DFT results

Co₁₆Ta₆Si₇ G phase | r2SCAN meta-GGA | shear modulus of elasticity 141 GPa | Young's modulus 356 GPa
Pt₇TiCa₂As₃(0 0 1) slab in I4̄m2, slab: large | the study of adsorption in HSE06+D4 (starting from r²SCAN's structures) | adsorption energy E_ads of CO calculated using HSE06 with the D4 dispersion correction -2.234 eV
TaMnO₄ in I4₁md | HSE06 hybrid DFT | volume 11.2 Å³ per atom
WMn₃Se₆ in R3 | r2SCAN meta-GGA | B_0 50 GPa
InGe₂SbTe₅ in P3m1, treated as non-magnetic | r²SCAN+rVV10 | formation energy -0.15 eV per atom
orthorhombic perovskite CrCaO₃ | r²SCAN+U | shear modulus of elasticity 108 GPa | Young's modulus 274 GPa
BeCa₁₇Sr₉O₂₇ in R3m | r2SCAN meta-GGA | B_0 101 GPa
SiTe in P3̄m1 | r²SCAN+rVV10 | shear modulus of elasticity 24 GPa | Young's modulus 59 GPa
TlAs₃O₈ in C2/c | HSE06 hybrid DFT | volume 14.6 Å³ per atom
BaSr4U3O14 in Cmce | HSE06 hybrid DFT | magnetic moment 0.00 μB per atom
InY₃O₆(1 1 1) slab in Ia3̄ | r2SCAN meta-GGA | valence band maximum below the vacuum level 5.82 eV
ErNi3Al9 in R32 | r2SCAN meta-GGA | shear modulus of elasticity 87 GPa | Young's modulus 208 GPa